## Ta5Au [C2/m]
DFT (r2SCAN) results
Ta-site bond length averaged over the 14 nearest neighbours: 3.042 angstrom